DFT results

Q: What does r2SCAN+rVV10 give for Sr2CuO2I2 (#139) (at a temperature of 600 K)?
A: The cubic forces at classical thermal displacements percent of harmonic is 26, the four phonon percent of heat carrying phonons scattering is 9 and the tunnelling percent of conductivity is 8.